Relaxed structures from a DFT study of the reaction WF6 → WF5* + F* (dissociative adsorption) on bare InAs(110)

They can include metastable forms and reference structures, such as a clean host or a free molecule. Learned potentials proposed many of the starting structures, and made any amorphous part.

A slab (As30F6In30W), relaxed in r2SCAN+rVV10 with the first 24 atoms held:
67
Lattice="12.9027 0 0 0 12.1648 0 0 0 27.5" pbc="T T F"
As 2.15 1.718 6.001
As 6.451 1.719 6
As 10.752 1.718 6.001
As 2.151 7.801 6
As 6.451 7.801 6
As 10.752 7.801 6
In 0 0.429 6.723
In 4.301 0.43 6.723
In 8.601 0.43 6.723
In 0 6.512 6.723
In 4.301 6.512 6.723
In 8.602 6.512 6.723
In 2.15 3.001 8.326
In 6.451 3 8.326
In 10.753 3.001 8.326
In 2.151 9.083 8.326
In 6.451 9.083 8.326
In 10.752 9.083 8.326
As 0 4.536 8.421
As 4.301 4.535 8.42
As 8.602 4.535 8.42
As 0 10.617 8.421
As 4.301 10.618 8.421
As 8.602 10.618 8.421
In 8.602 6.092 10.546
As 2.15 1.546 10.563
As 6.45 1.545 10.563
As 10.753 1.545 10.563
In -0.001 6.082 10.565
In 4.301 6.08 10.564
As 2.151 7.634 10.565
As 6.449 7.638 10.565
As 10.755 7.638 10.565
In 0 12.158 10.566
In 4.301 12.158 10.566
In 8.601 12.157 10.568
As -0.001 4.537 12.708
As 4.302 4.536 12.707
As 8.602 4.54 12.66
As 4.305 10.618 12.713
As 8.602 10.618 12.719
As 12.9 10.618 12.714
In 2.15 3.006 12.794
In 6.458 3.009 12.792
In 10.747 3.009 12.792
In 2.151 9.085 12.805
In 6.454 9.077 12.814
In 10.75 9.076 12.814
In 0.003 0.44 14.401
In 4.298 0.44 14.401
In 8.603 0.438 14.41
In 4.304 6.51 14.411
In 8.603 6.46 14.417
In 12.9 6.511 14.411
As 2.151 1.731 15.126
As 6.452 1.731 15.122
As 10.753 1.731 15.123
As 2.151 7.798 15.128
As 6.461 7.784 15.131
As 10.743 7.784 15.131
F 8.599 4.639 16.171
F 8.602 2.699 17.927
W 8.632 4.533 18.05
F 10.468 4.516 17.965
F 6.795 4.57 18.031
F 8.662 6.377 18.074
F 8.664 4.466 19.882

A slab (As30F6In30W), relaxed in r2SCAN+rVV10 with the first 24 atoms held:
67
Lattice="12.9027 0 0 0 12.1648 0 0 0 27.5" pbc="T T F"
As 2.15 1.718 6.001
As 6.451 1.719 6
As 10.752 1.718 6.001
As 2.151 7.801 6
As 6.451 7.801 6
As 10.752 7.801 6
In 0 0.429 6.723
In 4.301 0.43 6.723
In 8.601 0.43 6.723
In 0 6.512 6.723
In 4.301 6.512 6.723
In 8.602 6.512 6.723
In 2.15 3.001 8.326
In 6.451 3 8.326
In 10.753 3.001 8.326
In 2.151 9.083 8.326
In 6.451 9.083 8.326
In 10.752 9.083 8.326
As 0 4.536 8.421
As 4.301 4.535 8.42
As 8.602 4.535 8.42
As 0 10.617 8.421
As 4.301 10.618 8.421
As 8.602 10.618 8.421
As 2.151 1.548 10.561
As 6.454 1.547 10.562
As 10.756 1.546 10.562
In 4.3 6.08 10.562
In 8.602 6.081 10.56
In 12.901 6.082 10.564
As 2.15 7.632 10.565
As 6.451 7.63 10.561
As 10.752 7.634 10.564
In 0.004 12.159 10.566
In 4.303 12.163 10.561
In 8.604 12.16 10.568
As 0.001 4.54 12.708
As 4.299 4.527 12.7
As 8.604 4.524 12.694
As 0.007 10.619 12.713
As 4.306 10.625 12.697
As 8.603 10.62 12.715
In 2.146 2.998 12.798
In 6.45 2.994 12.802
In 10.757 2.996 12.799
In 2.162 9.089 12.801
In 6.453 9.088 12.795
In 10.756 9.09 12.799
In 4.287 0.405 14.434
In 8.589 0.429 14.418
In 12.9 0.435 14.408
In 0.012 6.519 14.402
In 4.3 6.498 14.4
In 8.635 6.499 14.384
As 2.143 1.73 15.123
As 6.441 1.724 15.126
As 10.746 1.718 15.127
As 2.166 7.805 15.129
As 6.469 7.765 15.096
As 10.763 7.805 15.126
F 4.206 10.973 16.399
F 6.672 10.608 17.041
F 4.855 8.851 17.752
W 5.11 10.652 18.019
F 5.297 0.309 18.226
F 3.502 10.748 18.906
F 6.035 10.329 19.565

A slab (As30F6In30W), relaxed in r2SCAN+rVV10 with the first 24 atoms held:
67
Lattice="12.9027 0 0 0 12.1648 0 0 0 27.5" pbc="T T F"
As 2.15 1.718 6.001
As 6.451 1.719 6
As 10.752 1.718 6.001
As 2.151 7.801 6
As 6.451 7.801 6
As 10.752 7.801 6
In 0 0.429 6.723
In 4.301 0.43 6.723
In 8.601 0.43 6.723
In 0 6.512 6.723
In 4.301 6.512 6.723
In 8.602 6.512 6.723
In 2.15 3.001 8.326
In 6.451 3 8.326
In 10.753 3.001 8.326
In 2.151 9.083 8.326
In 6.451 9.083 8.326
In 10.752 9.083 8.326
As 0 4.536 8.421
As 4.301 4.535 8.42
As 8.602 4.535 8.42
As 0 10.617 8.421
As 4.301 10.618 8.421
As 8.602 10.618 8.421
In 4.301 6.091 10.547
As 2.15 1.544 10.562
As 6.451 1.544 10.562
As 10.752 1.546 10.563
In 0.001 6.082 10.565
In 8.601 6.081 10.564
As 2.149 7.638 10.565
As 6.454 7.637 10.565
As 10.752 7.633 10.564
In 0 12.158 10.566
In 4.301 12.156 10.569
In 8.601 12.158 10.566
As 0 4.537 12.707
As 4.301 4.54 12.664
As 8.601 4.536 12.707
As 0.003 10.616 12.712
As 4.301 10.616 12.719
As 8.599 10.616 12.712
In 2.155 3.009 12.79
In 6.446 3.009 12.791
In 10.752 3.005 12.793
In 2.152 9.075 12.815
In 6.45 9.076 12.815
In 10.752 9.083 12.804
In 4.302 0.436 14.41
In 8.607 0.436 14.399
In 12.898 0.437 14.399
In 0.002 6.509 14.411
In 4.301 6.463 14.418
In 8.599 6.509 14.411
As 2.148 1.726 15.118
As 6.454 1.727 15.12
As 10.752 1.729 15.125
As 2.159 7.783 15.132
As 6.443 7.784 15.132
As 10.752 7.798 15.127
F 4.296 4.66 16.19
F 4.258 2.629 17.837
F 6.109 4.449 18.027
F 2.435 4.484 17.981
W 4.271 4.454 18.06
F 4.287 6.292 18.195
F 4.246 4.279 19.884

A slab (As30F6In30W), relaxed in r2SCAN+rVV10 with the first 24 atoms held:
67
Lattice="12.9027 0 0 0 12.1648 0 0 0 27.5" pbc="T T F"
As 2.15 1.718 6.001
As 6.451 1.719 6
As 10.752 1.718 6.001
As 2.15 7.801 6
As 6.451 7.801 6
As 10.752 7.801 6
In 0 0.429 6.724
In 4.301 0.43 6.723
In 8.601 0.43 6.723
In 0 6.512 6.722
In 4.301 6.512 6.723
In 8.602 6.512 6.723
In 2.15 3.001 8.326
In 6.451 3 8.326
In 10.753 3.001 8.326
In 2.151 9.083 8.326
In 6.451 9.083 8.326
In 10.752 9.083 8.326
As 0 4.536 8.421
As 4.301 4.535 8.42
As 8.602 4.535 8.42
As 0 10.617 8.421
As 4.301 10.618 8.421
As 8.602 10.618 8.421
As 6.452 1.507 10.529
In 4.289 6.116 10.538
In 8.611 6.114 10.54
As 2.139 1.531 10.563
As 10.764 1.531 10.564
In 12.901 6.08 10.57
As 2.137 7.651 10.572
As 6.451 7.655 10.575
As 10.763 7.651 10.572
In 0 12.125 10.588
In 4.286 12.145 10.573
In 8.618 12.145 10.574
As 4.278 4.551 12.635
As 8.62 4.551 12.639
In 6.448 3.081 12.651
As 12.9 4.536 12.713
As 4.3 10.609 12.733
As 8.602 10.609 12.733
In 2.147 3.005 12.778
In 10.751 3.004 12.781
As 0.002 10.588 12.751
In 2.161 9.038 12.86
In 10.744 9.04 12.858
In 6.452 9.053 12.86
In 4.162 0.407 14.432
In 8.734 0.405 14.436
In 12.9 0.433 14.409
In 4.348 6.376 14.493
In 8.562 6.384 14.49
In 0.003 6.489 14.452
As 6.448 1.623 14.863
As 2.108 1.783 15.155
As 10.789 1.781 15.157
As 2.186 7.722 15.165
As 10.724 7.727 15.163
As 6.453 7.766 15.161
F 5.244 4.201 15.746
F 7.673 4.21 15.779
W 6.448 3.433 17.032
F 5.227 2.106 17.496
F 7.642 2.076 17.486
F 5.275 4.416 18.091
F 7.62 4.359 18.14

A slab (As30F6In30W), relaxed in r2SCAN+rVV10 with the first 24 atoms held:
67
Lattice="12.9027 0 0 0 12.1648 0 0 0 27.5" pbc="T T F"
As 2.15 1.718 6.001
As 6.451 1.719 6
As 10.752 1.718 6.001
As 2.151 7.801 6
As 6.451 7.801 6
As 10.752 7.801 6
In 0 0.429 6.723
In 4.301 0.43 6.723
In 8.601 0.43 6.723
In 0 6.512 6.723
In 4.301 6.512 6.723
In 8.602 6.512 6.723
In 2.15 3.001 8.326
In 6.451 3 8.326
In 10.753 3.001 8.326
In 2.151 9.083 8.326
In 6.451 9.083 8.326
In 10.752 9.083 8.326
As 0 4.536 8.421
As 4.301 4.535 8.42
As 8.602 4.535 8.42
As 0 10.617 8.421
As 4.301 10.618 8.421
As 8.602 10.618 8.421
As 6.444 1.489 10.511
In 4.291 6.114 10.545
In 8.61 6.124 10.534
As 2.136 1.535 10.56
As 10.767 1.53 10.563
In 0.003 6.073 10.574
As 2.136 7.648 10.571
As 6.451 7.658 10.584
As 10.769 7.652 10.574
In 0.003 12.122 10.594
In 4.264 12.137 10.579
In 8.624 12.145 10.57
In 6.445 3.142 12.546
As 8.639 4.557 12.641
As 0.034 4.524 12.712
As 4.262 4.564 12.673
As 4.292 10.638 12.719
As 8.583 10.581 12.713
In 2.171 2.949 12.81
In 10.778 3.018 12.768
As 0.004 10.599 12.764
In 10.754 9.039 12.864
In 2.177 9.051 12.85
In 6.395 9.054 12.881
In 0.036 0.437 14.439
In 8.823 0.377 14.375
In 0.007 6.488 14.437
In 4.334 6.431 14.509
In 8.547 6.396 14.492
As 6.461 1.6 14.747
In 4.079 0.098 14.768
As 2.138 1.786 15.183
As 10.807 1.8 15.155
As 10.725 7.717 15.158
As 2.165 7.754 15.166
As 6.454 7.782 15.188
F 7.828 4.254 15.828
F 5.176 4.256 15.902
F 4.649 11.141 16.292
W 6.512 3.163 16.684
F 7.844 2.233 17.547
F 5.199 2.29 17.621
F 6.624 4.502 18.006

A slab (As30F6In30W), relaxed in r2SCAN+rVV10 with the first 24 atoms held:
67
Lattice="12.9027 0 0 0 12.1648 0 0 0 27.5" pbc="T T F"
As 2.15 1.718 6.001
As 6.451 1.719 6
As 10.752 1.718 6.001
As 2.15 7.801 6
As 6.451 7.801 6
As 10.752 7.801 6
In 0 0.429 6.724
In 4.301 0.43 6.723
In 8.601 0.43 6.723
In 0 6.512 6.722
In 4.301 6.512 6.723
In 8.602 6.512 6.723
In 2.15 3.001 8.326
In 6.451 3 8.326
In 10.753 3.001 8.326
In 2.151 9.083 8.326
In 6.451 9.083 8.326
In 10.752 9.083 8.326
As 0 4.536 8.421
As 4.301 4.535 8.42
As 8.602 4.535 8.42
As 0 10.617 8.421
As 4.301 10.618 8.421
As 8.602 10.618 8.421
As 6.444 1.488 10.51
In 4.292 6.114 10.544
In 8.611 6.125 10.534
As 2.136 1.534 10.56
As 10.767 1.529 10.563
In 0.003 6.074 10.574
As 2.137 7.648 10.571
As 6.451 7.659 10.584
As 10.769 7.653 10.575
In 0.004 12.121 10.594
In 4.265 12.137 10.58
In 8.624 12.145 10.571
In 6.446 3.139 12.545
As 8.639 4.556 12.638
As 0.035 4.524 12.711
As 4.264 4.563 12.671
As 4.294 10.638 12.72
As 8.582 10.583 12.717
In 2.173 2.95 12.809
In 10.779 3.018 12.767
As 0.005 10.598 12.764
In 10.754 9.039 12.866
In 2.178 9.051 12.851
In 6.396 9.052 12.884
In 0.04 0.438 14.438
In 8.827 0.379 14.38
In 0.008 6.487 14.437
In 4.336 6.426 14.51
In 8.548 6.391 14.493
As 6.464 1.603 14.747
In 4.084 0.101 14.767
As 2.141 1.786 15.182
As 10.812 1.802 15.156
As 10.725 7.715 15.159
As 2.167 7.752 15.166
As 6.456 7.779 15.19
F 7.852 4.253 15.824
F 5.179 4.234 15.887
F 4.663 11.149 16.292
W 6.531 3.168 16.683
F 5.242 2.284 17.644
F 7.874 2.262 17.551
F 6.604 4.546 17.968
